Simulation summary

LDA run on Sn3Ni2Cu4Sb3 [#155], (11-20) biaxial strain, ε = +2% (remark: doubtful) finished: energy relative to the unstrained cell = 7.177 meV/atom
LDA run on AlCdSbSe [#160], (0001) biaxial strain, ε = -3.6% finished: energy relative to the unstrained cell = 25.54 meV/atom, mean in-plane stress, positive in tension = -4.253 GPa
PET-MAD-S 1.6 (machine-learned potential) run on half-Heusler PtScSb, (110) biaxial strain, ε = -3% finished: energy relative to the unstrained cell = 27.78 meV/atom, mean in-plane stress, positive in tension = -7.223 GPa
rSCAN run on ZnBeS2 [#115], (001) biaxial strain, ε = +1.5% finished: energy relative to the unstrained cell = 2.838 meV/atom, mean in-plane stress, positive in tension = 1.827 GPa
SevenNet-l3i5 (machine-learned potential) run on HfMoSi2C4 [P3m1], -2% biaxial strain in the (0001) plane finished: energy relative to the unstrained cell = 12.10 meV/atom, mean in-plane stress, positive in tension = -7.578 GPa
r2SCAN run on CoBi2O6 [P-31m], +1.6% uniaxial strain along [0001] finished: energy relative to the unstrained cell = 1.036 meV/atom
GFN1-xTB (tight binding) run on AlGaAs2 [#156], (0001) biaxial strain, ε = +1.5% finished: energy relative to the unstrained cell = 4.144 meV/atom, mean in-plane stress, positive in tension = 1.869 GPa
MACE-MPA-0+D3(BJ) (machine-learned potential) run on chalcopyrite-type ZnSiP2, (001) biaxial strain, ε = +0.5% finished: energy relative to the unstrained cell = 0.342 meV/atom, mean in-plane stress, positive in tension = 0.571 GPa
GFN1-xTB (tight binding) run on AlGa2As3 [#119], (001) biaxial strain, ε = +1% finished: energy relative to the unstrained cell = 1.133 meV/atom, mean in-plane stress, positive in tension = 0.766 GPa
OFR2 run on Sc3Pd2Ni [P4/mmm], -2% uniaxial strain along [110] (remark: doubtful) finished: energy relative to the unstrained cell = 2.286 meV/atom
PBEsol run on rutile SnO2, under uniaxial strain of +3.6% in the [001] direction, other dimensions fixed finished: energy relative to the unstrained cell = 17.97 meV/atom, uniaxial stress, positive in tension = 12.79 GPa
Vashishta (force field) run on zinc-blende InP, biaxially strained by +2% in the (110) plane, cell otherwise fixed finished: energy relative to the unstrained cell = 9.953 meV/atom, mean in-plane stress, positive in tension = 2.999 GPa
PET-OMAD-S (machine-learned potential) run on Cd2MgS3 [#164], (0001) biaxial strain, ε = -1.5% finished: energy relative to the unstrained cell = 3.713 meV/atom, mean in-plane stress, positive in tension = -2.131 GPa
r2SCAN run on InGa3As4 [Pmm2], -0.5% biaxial strain in the (010) plane finished: energy relative to the unstrained cell = 0.549 meV/atom, mean in-plane stress, positive in tension = -0.736 GPa
SOGGA run on AlZn2MgCa [#119], (001) biaxial strain, ε = +1.5% (remark: doubtful) finished: energy relative to the unstrained cell = 1.986 meV/atom
AM05 run on KBr2 [C2/m], +3% biaxial strain in the (100) plane finished: energy relative to the unstrained cell = 2.710 meV/atom, mean in-plane stress, positive in tension = 0.333 GPa